Computed values

## amorphous ZrO2/crystalline Zr3AlC4 interface, interfacial oxygen 7 nm⁻²
DFT (r2SCAN) results
remark: a learned potential made the glass
metal work function after separation from the dielectric: 5.091 eV

## amorphous HfO2/largely disordered CdTi interface, interfacial oxygen 7 nm⁻²
DFT (r2SCAN) results
remark: a learned potential made the glass
metal work function after separation from the dielectric: 4.234 eV

## amorphous HfO2/crystalline WZrC2 interface, interfacial oxygen 4.5 nm⁻²
DFT (r2SCAN) results
remark: a learned potential made the glass
metal work function after separation from the dielectric: 4.892 eV

## amorphous HfO2/Zr3Pd interface
DFT (r2SCAN) results
remark: a learned potential made the glass
metal work function after separation from the dielectric: 3.388 eV
unrelaxed W_sep: 3.404 J/m2

## amorphous HfSiO4/AlSc interface
DFT (r2SCAN) results
remark: a learned potential made the glass
metal work function after separation from the dielectric: 2.984 eV
unrelaxed W_sep: 2.255 J/m2

## amorphous ZrO2/MoTi interface
DFT (r2SCAN) results
remark: a learned potential made the glass
metal work function after separation from the dielectric: 3.792 eV
unrelaxed W_sep: 3.738 J/m2

## Ti3W on amorphous Al2O3
DFT (r2SCAN) results
remark: a learned potential made the glass
metal work function after separation from the dielectric: 3.533 eV
unrelaxed W_sep: 3.778 J/m2

## amorphous Al2O3/crystalline Ti3NbN4 interface, interfacial oxygen 2 nm⁻²
DFT (r2SCAN) results
remark: a learned potential made the glass
metal work function after separation from the dielectric: 4.521 eV
unrelaxed W_sep: 2.519 J/m2

## amorphous Al2O3/crystalline Ti interface, interfacial oxygen 2 nm⁻²
DFT (r2SCAN) results
remark: a learned potential made the glass
metal work function after separation from the dielectric: 3.911 eV
unrelaxed W_sep: 3.781 J/m2

## amorphous Al2O3/largely disordered Y3Nb interface
DFT (r2SCAN) results
remark: a learned potential made the glass
metal work function after separation from the dielectric: 2.936 eV
unrelaxed W_sep: 3.774 J/m2

## amorphous ZrO2/largely disordered Ba interface
DFT (r2SCAN) results
remark: a learned potential made the glass
metal work function after separation from the dielectric: 2.439 eV
unrelaxed W_sep: 3.649 J/m2

## amorphous HfO2/crystalline Ni3V interface
DFT (r2SCAN) results
remark: a learned potential made the glass
metal work function after separation from the dielectric: 4.623 eV
unrelaxed W_sep: 2.472 J/m2